First-principles data

Q: What does harmonic transition-state theory on rev-vdW-DF2 give for CH$_{3}$C(O)$_{2}$CHC(CH$_{3}$)O* + O* → CH$_{3}$C(O)$_{2}$CHC(CH$_{2}$)O* + OH* on Rh(100) (remark: this method missed its lab check on barriers; a lower path, on which other bonds change too, may exist)?
A: The log10 of the forward rate constant in s⁻¹ (200 °C, per site at unit coverages) is 4.1, the log10 of the forward rate constant in s⁻¹ (300 °C, per site at unit coverages) is 5.4, the log10 of the forward rate constant in s⁻¹ (400 °C, per site at unit coverages) is 6.4 and the log10 of the backward rate constant in s⁻¹ (300 °C, per site at unit coverages) is 1.6.